crystal & space group & method & remark & ω_max(Γ) [cm⁻¹] \\
\hline
TaGa₂Al & I4/mmm & PET-OMAD-S (machine-learned potential) & without LO-TO splitting & 330 \\
InGa₃N₂Sb₂ & Cm & PBEsol & without LO-TO splitting & 540 \\
BaMgAsH & P3m1 & PBEsol & without LO-TO splitting & 848 \\
Sr₃Mg₂ & P4/mmm & AM05 & without LO-TO splitting & 174 \\
CoPt₂Cu & P4/mmm & EAM (force field) & without LO-TO splitting & 245 \\
ZrNi₂Si & P6₃/mmc & MACE-MPA-0 (machine-learned potential) & without LO-TO splitting & 349 \\
CaMgLaAg & P4mm & PET-MAD-S 1.6 (machine-learned potential) & without LO-TO splitting & 196 \\
SrMgAg & P4/nmm & PET-OMat-S (machine-learned potential) & without LO-TO splitting & 209 \\